First-principles data

PBE run on La₅Ru₂Sn (I4/mcm, no. 140) finished: D_calc = 7.27 g/cc, decomposition energy ΔEd (compound minus competing phases) = -30 meV/atom, cohesive energy = 5.16 eV/atom, density of states at the Fermi level = 1.11 per eV per atom
r2SCAN run on silicon carbide (Pmn2₁, no. 31) finished: D_calc = 2.78 g/cc, decomposition energy ΔEd (compound minus competing phases) = 372 meV/atom, cohesive energy = 6.07 eV/atom [lab value: SiC (6H, P63mc): density 3.218 g/cm³ (300 K, X-ray powder diffraction); SiC (phase not stated): cohesive energy 6.34 eV per atom (bulk 3D crystal)]